Computed values

compound & symmetry & case & theory & remark & result \\
\hline
KCo(SeO4)2 & P-3 & - & r2SCAN+U & - & formation enthalpy -1.09 eV atom⁻¹ \\
AgHgGe2O6 & C2/c & - & r²SCAN & - & ηQ(Ag) 0.08; Hg-site Vzz -50.5 ×10²¹ V/m²; ηQ(Hg) 0.05; Hg quadrupolar coupling constant CQ (absolute value) 472 MHz; highest Hg NQR frequency 236 MHz \\
LiPaVS4 & Imma & - & r2SCAN + spin-orbit coupling & - & MCA constant 0.13 MJ/m³; magnetic anisotropy energy (MAE) 0.12 meV per magnetic atom \\
SrAu2InAl & I-4m2 & 197Au Mössbauer spectrum & r²SCAN & - & Au quadrupole splitting -0.73 mm/s; Au-site Vzz -6.91 ×10²¹ V/m²; ηQ(Au) 0.03 \\
YCuS2 & Pnma & - & GW (G₀W₀@r2SCAN) & - & theoretical E_gap 2.89 eV \\
La2(CN2)3 & C2/m & 300 K & r²SCAN & - & a-axis lattice thermal conductivity of a single 100 nm grain 2.8 W/m·K; lattice thermal conductivity κL of an individual 100 nm crystallite along the b axis 3.8 W/m·K; lattice contribution to the thermal conductivity along c within one grain of size 100 nm 6.3 W/m·K \\
CsAuTl & P21/c & - & r²SCAN & - & Au-site Vzz -17.2 ×10²¹ V/m²; ηQ(Au) 0.86 \\
Ag4Au2Ga & Cmmm & 197Au Mössbauer spectrum & r²SCAN & - & Au quadrupole splitting -0.40 mm/s; Au-site Vzz -3.66 ×10²¹ V/m²; ηQ(Au) 0.34 \\
MnFeP2 & P21/m & - & r2SCAN + spin-orbit coupling & - & MCA constant 0.14 MJ/m³; magnetic anisotropy energy (MAE) 0.020 meV per magnetic atom \\
chalcopyrite AgInTe2 & - & structure from r2SCAN with the rVV10 vdW correction & r2SCAN+rVV10 with independent particles and G0W0's gap & at long wavelengths & Δn 0.00912 \\
MgNi2IrO6 & R3 & 193Ir Mössbauer resonance & r²SCAN & - & Ir quadrupole splitting 1.09 mm/s; Ir-site Vzz 7.06 ×10²¹ V/m²; ηQ(Ir) 0.00 \\
MgMnP4O12 & C2/c & 600 K & r2SCAN+U & - & specific-heat-weighted anharmonic phonon linewidth in percent of frequency 5.6 \\
Ba2AgAu6Si & R-3m & 197Au Mössbauer spectrum & r²SCAN & - & Au quadrupole splitting -2.59 mm/s; Au-site Vzz -24.4 ×10²¹ V/m²; ηQ(Au) 0.07 \\
SrNiN & P42/mmc & - & HSE & - & theoretical minimum direct energy gap 0.27 eV \\
Ba3CoRu2O9 & Cmcm & - & r²SCAN & - & ΘCW 64 K \\
CaPd(BO3)2 & R-3 & - & r²SCAN & - & electron-polaron mass m_pol 7.1 m_e; polaron-renormalized hole effective mass 4.0 m_e \\
BSeF & P3m1 & at 300 K & r2SCAN+rVV10 & - & median group speed of heat-carrying modes in the direction of best heat conduction 3.2 km s⁻¹ \\
RbAuC2 & P4/mmm & 197Au Mössbauer spectrum & r²SCAN & - & Au quadrupole splitting -10.74 mm/s; Au-site Vzz -101 ×10²¹ V/m²; ηQ(Au) 0.00 \\
Nb2RhAu2 & Immm & - & r²SCAN & - & ηQ(Nb) 0.25 \\
AgSc(SO4)2 & C2/m & electrons & HSE06 + spin-orbit coupling & - & Seebeck coefficient S at T = 600 K and doping concentration 1e+18 cm⁻³ -746 uV/K; Seebeck coefficient S at T = 600 K and doping concentration 1e+19 cm⁻³ -548 uV/K; Seebeck coefficient S at T = 600 K and doping concentration 1e+20 cm⁻³ -351 uV/K; Seebeck coefficient S at T = 600 K and doping concentration 1e+21 cm⁻³ -162 uV/K \\
Cd3Te2Se & Cc & - & r2SCAN+rVV10 & - & r.m.s. amplitude of vibration of cadmium parallel to the a axis at 298 K 0.154 Å; Cd rms displacement from equilibrium along b, ⟨u_b²⟩^(1/2), at 298 K 0.153 Å; u_rms,∥c(Cd, 298 K) 0.155 Å; r.m.s. amplitude of vibration of tellurium parallel to the a axis at 298 K 0.134 Å; Te rms displacement from equilibrium along b, ⟨u_b²⟩^(1/2), at 298 K 0.133 Å; u_rms,∥c(Te, 298 K) 0.136 Å \\
LaLuO3(100) deposited on Pb2ZrTiO6(100) [perovskite (110)] & - & - & r2SCAN+rVV10 with HSE06 band edges & - & band offset VBM(LaLuO3) − VBM(Pb2ZrTiO6) -0.70 eV; band offset CBM(LaLuO3) − CBM(Pb2ZrTiO6) 2.68 eV \\
K6Co3Cl14 & P1 & - & r2SCAN+U+rVV10 & - & valence band effective density of states Nv at 300 K 7.2e+20 cm⁻³; energy offset ΔE to the next same-spin valence band 0.00 eV; energy separation between the spin-up and spin-down valence-band maxima 0.28 eV \\
Y4Fe4Co12B3C & P-6m2 & - & r2SCAN + spin-orbit coupling & - & MCA constant -0.18 MJ/m³; magnetic anisotropy energy (MAE) -0.021 meV per magnetic atom \\
NbAg2Au8 & C2/m & - & r²SCAN & - & ηQ(Ag) 0.29 \\
Rb5UO6 & C2/m & - & r²SCAN & - & average volume per atom 20.7 Å3/atom \\
Li2O & Fm-3m & interstitial Cu & r2SCAN with HSE06 band edges & further charges may be stable & (+2/+1) defect level above the top of the valence band 1.18 eV \\
ZnInGaO4 & R3m & vanadium at the Zn position & r2SCAN with HSE06 band edges & further charges may be stable & (+3/+2) defect level above the top of the valence band 1.96 eV; (+3/+2) defect level below the bottom of the conduction band 1.05 eV; (+2/+1) defect level above the top of the valence band 2.38 eV; (+2/+1) defect level below the bottom of the conduction band 0.63 eV \\
Ba2BiF8 & Imm2 & - & r²SCAN & - & density of states effective mass for electrons 16 m_e; effective DOS Nc (T = 300 K) 1.6e+21 cm⁻³; hole mass 15 m_e; m*_DOS,h 13 m_e; valence band effective density of states Nv at 300 K 1.1e+21 cm⁻³; energy offset ΔE to the next same-spin valence band 0.92 eV \\
NZP-type RbZr2(PO4)3 & - & Nb at the Zr position (Nb_{Zr}) & r2SCAN with HSE06 band edges & - & no-phonon line energy for hole trapping by the defect in charge state 0 3.97 eV; relaxation energy E_rel (hole capture, initial charge 0) 1.14 eV; average phonon energy ⟨ħω⟩ for hole trapping at a defect of charge 0 106 meV; classical nonradiative hole-trapping barrier (defect charge 0 before capture) 1.75 eV; emission peak energy for radiative hole capture in charge state 0 2.83 eV; 300 K emission peak width (FWHM) for capture of a VBM hole by the 0 charge state 0.83 eV \\
ordered Sn0.125Ge0.875Te & R3m & Sb at the Sn position (Sb_{Sn}), in the growth environment that most promotes this defect & r2SCAN+rVV10 with HSE06 band edges & - & defect formation energy ΔHD,q (q = +1, EF = EV) 0.26 eV \\
BiSb3Te6 & Cm & electrons & r2SCAN + spin-orbit coupling & The undoped crystal's own electrons and holes change the coefficient by 10 μV/K or more up to 10¹⁸ per cm³ at 300 K, up to 10¹⁹ at 600 K and up to 10²⁰ at 900 K, and the second set's often at heavier doping and lower temperature too. Those values, of which some even have their sign reversed, hang on the gap, and on giving electrons and holes the same relaxation time. r2SCAN usually makes a gap too narrow. HSE06 gives these bands a gap of 0.12 eV & Seebeck coefficient S at T = 900 K and doping concentration 1e+19 cm⁻³ 8 uV/K \\